Computed values

With r2SCAN+rVV10, we obtain for Mo1 S2 Se2 V1 (space group P6̄m2) (remark: metallic, and in good metals electrons carry most of the heat) a ratio of bulk modulus to shear modulus of 1.52, a longitudinal acoustic velocity of 4.11 km s⁻¹, a transverse wave speed c_T of 2.43 km s⁻¹, a Debye velocity of 2.69 km s⁻¹, a Debye temperature (Θ_D) of 300 K and a κ_L,min of 0.70 W m⁻¹ K⁻¹.